Computed values

1. BaYAgSe2S [Cmcm], 300 K: r²SCAN+rVV10 phonon frequency below which 50% of the heat is carried for a grain size of 100 nm 51 cm^-1, phonon frequency below which 90% of the heat is carried for a grain size of 100 nm 130 cm^-1